With r2SCAN+rVV10, we obtain for the reaction C2F3O2* + H2O → CF3COOH + OH* at a full inhibitor layer of CF3COOH (bound by CF3COOH + OH* → C2O2F3* + H2O; 4.2 per nm²) on amorphous HfO₂ with 6.7 OH per 100 Å² of surface (simulation cell cross-section 1.19 nm²) (remark: one patch of a glass that a learned potential made) a Bader charge on the reacting H atom in the transition state of 0.66 e.